First-principles data

Within GGA-PBEsol, AlO₃Sb (R3m) is found to have an E_form of -2.19 eV/atom.
CrN₅Nb₃Zr (Imm2) was studied in SevenNet-l3i5 (machine-learned potential), where its E_form equals -0.95 eV/atom.